DFT results

KNaCu₂Se₂ (#164), (0001) in-plane biaxial strain of -3% | HSE06 | calculated lowest direct bandgap: 1.211 eV | strain-induced change in total energy: 19.47 meV/atom | average in-plane stress (tensile positive): -4.960 GPa
SrCaMgP₂ (#36) | HSE06 | calculated lowest direct bandgap: 2.093 eV
K₅PS (#123) | PBEsol+D3 | calculated lowest direct bandgap: 0.769 eV
Ga₇As₃Sb₄ (#160), at the lattice parameters of In₇As₃Sb₄ | r²SCAN0+SOC (remark: doubtful: the k-mesh, or the interpolation on it, may be too coarse) | calculated lowest direct bandgap: 0.382 eV
half-Heusler ZrIrAs | HSE12s | calculated lowest direct bandgap: 1.220 eV
MgZn₃Se₃Te (#156), (112̄0)-plane biaxial strain: +1%, cell clamped out of plane | DD-r²SCANH | calculated lowest direct bandgap: 1.869 eV
silicon carbide (SiC) (#136), -1% axial strain in the [100] direction | PBE0 | calculated lowest direct bandgap: 4.509 eV [experimental value: unstrained SiC (cubic, F-43m): smallest direct gap = 6.0 eV (300 K)]
4H-germanium, -1.6% axial strain in the [112̄0] direction | HSE06 | calculated lowest direct bandgap: 0.555 eV | strain-induced change in total energy: 2.687 meV/atom | uniaxial stress (tension positive): -2.368 GPa
TiSiC₂ (#115), at 4.5 gigapascals | LDA | calculated lowest direct bandgap: 0.292 eV
CuAl₂AsTe₂ (#119) | MS2 | calculated lowest direct bandgap: 1.091 eV
tetragonal zirconium dioxide | DD-RSH-CAM+SOC | calculated lowest direct bandgap: 6.878 eV [experimental value: ZrO2 (tetragonal, P42/nmc): smallest direct gap = 5.87 eV (film, nanostructure, 5 nm layers in Al2O3 nanolaminate, Al2O3 absorption subtracted, optical transmission and reflection)]
LuGaSe₂ (#6) | mBEEF | calculated lowest direct bandgap: 0.494 eV
Mg5STe4 (I-4) | PBEsol | calculated lowest direct bandgap: 2.316 eV
B₃GaN₄ (#156) | HISS | calculated lowest direct bandgap: 5.653 eV
NbIrPb (#216) | mBJ | calculated lowest direct bandgap: 1.238 eV
Ge2TeSe4S2 (C2) | r2SCAN (remark: doubtful: the gap is so narrow that the bands may be crossed or inverted) | calculated lowest direct bandgap: 0.742 eV
BeZn3Te4 (P-43m), +1.5% biaxial strain in the (111) plane, other dimensions held | HSE06 | calculated lowest direct bandgap: 2.497 eV
CsPbSe₃ (#2) | HSE06 | calculated lowest direct bandgap: 1.302 eV
Pd₃PtAg₂S₆ (#164), at 4 gigapascals | r²SCAN+SOC | calculated lowest direct bandgap: 0.663 eV
C3H12GaN (R3m) | DD-r²SCANH | calculated lowest direct bandgap: 9.184 eV
PZO (PbZrO₃) (#167) | LDA | calculated lowest direct bandgap: 2.650 eV
PbSWO6 (P3), on the lattice of BaSWO6 | PBEsol | calculated lowest direct bandgap: 2.875 eV
AlTaO4 (C2/m) | optB86b-vdW | calculated lowest direct bandgap: 4.492 eV
WZ aluminum arsenide, -1.2% axial strain in the [0001] direction | HSE06 | calculated lowest direct bandgap: 2.455 eV [experimental value: unstrained AlAs (F-43m): smallest direct gap = 3.13 eV (Gamma-Gamma)]
ZrTiTe4Br4 (C2) | r²SCANh | calculated lowest direct bandgap: 0.933 eV
Sc3GaN4 (Pmmm) | r2SCAN | calculated lowest direct bandgap: 0.906 eV
Ca₃Al₂Te₆ (#146) | DD-RSH-CAM | calculated lowest direct bandgap: 1.771 eV
SrCdO₂ (#62) | HSE06 | calculated lowest direct bandgap: 2.111 eV
Ba₃BN₃ (#123) | HSE06 | calculated lowest direct bandgap: 1.431 eV
chalcopyrite magnesium germanium phosphide | DSH | calculated lowest direct bandgap: 2.175 eV [experimental value: MgGeP2 (sphalerite, F-43m): band gap = 2.0 eV]
Cd₂Zn₂SSe₃ (#38) | HSE06 | calculated lowest direct bandgap: 1.835 eV
Na₂NiZnO₄ (#10), -1.2% axial strain in the [100] direction | HSE06 (remark: doubtful) | calculated lowest direct bandgap: 1.411 eV